| compound | symmetry | functional | result |
|---|---|---|---|
| Zr3GeO | Cmcm | r²SCAN | London penetration depth without defects in r2SCAN, with any correction for spin-orbit coupling 76 nm; coherence length without defects in r2SCAN, with any correction for spin-orbit coupling 3912 nm; product of λ and the phonons' mean square energy in r2SCAN, with any correction for spin-orbit coupling 257 meV²; logarithmic mean energy of the phonons that couple in r2SCAN, with any correction for spin-orbit coupling 21.0 meV |
| hexagonal close-packed aluminum | - | r²SCAN | London penetration depth without defects in r2SCAN, with any correction for spin-orbit coupling 19 nm; coherence length without defects in r2SCAN, with any correction for spin-orbit coupling 1944 nm; product of λ and the phonons' mean square energy in r2SCAN, with any correction for spin-orbit coupling 366 meV²; logarithmic mean energy of the phonons that couple 24.3 meV |
| molybdenum (Mo) | - | r²SCAN | London penetration depth without defects in r2SCAN, with any correction for spin-orbit coupling 27 nm; coherence length without defects in r2SCAN, with any correction for spin-orbit coupling 1273 nm; product of λ and the phonons' mean square energy in r2SCAN, with any correction for spin-orbit coupling 245 meV²; logarithmic mean energy of the phonons that couple in r2SCAN, with any correction for spin-orbit coupling 22.8 meV |